Crystal & Symmetry & Functional & Remark & Formation energy [eV per atom] \\
\hline
WZr3C4 & Amm2 & r²SCAN & - & -0.26 \\
Al2Zr2Zn & I4/mmm & DFT-LDA & - & -0.31 \\
ScIn2AlO6 & C2/m & DFT-LDA & doubtful: it includes the strain energy of another functional's geometry & -2.67 \\
La$_{2}$CuSi$_{3}$ & P$\bar{6}$m2, #187 & HSE & doubtful: it includes the strain energy of another functional's geometry & -0.72 \\
Cd$_{3}$ZnSe$_{2}$Te$_{2}$ & P3m1, #156 & vdW-DF2 & - & -0.54 \\
BeNbOsGa & F$\bar{4}$3m, #216 & LAK & - & -0.24 \\
Ca$_{2}$Co$_{3}$Au & R$\bar{3}$m, #166 & AM05 & - & -0.04 \\
Pd3B & P6322 & vdW-DF-cx & - & -0.24 \\
Y$_{2}$HfIn$_{2}$ & Immm, #71 & DFT-LDA & doubtful: it includes the strain energy of another functional's geometry & -0.26 \\
Cu$_{2}$TeI$_{6}$ & R$\bar{3}$, #148 & HSE06+D3(BJ) & - & -0.47 \\
Mo3Ag & P2/m & AM05 & - & 0.37 \\
Sc$_{2}$SiTe & R3m, #160 & GGA-PBEsol & - & -0.93 \\
Th2NAsO & P3m1 & r²SCAN & - & -2.55 \\
YZrNb$_{2}$Ge$_{2}$ & P4mm, #99 & PET-MAD-S 1.6 (machine-learned potential) & - & -0.72 \\
MgVO$_{3}$ & Cmcm, #63 & SOGGA & - & -2.53 \\
CaMg$_{2}$NP & P4/mmm, #123 & GGA-PBEsol & - & -0.89 \\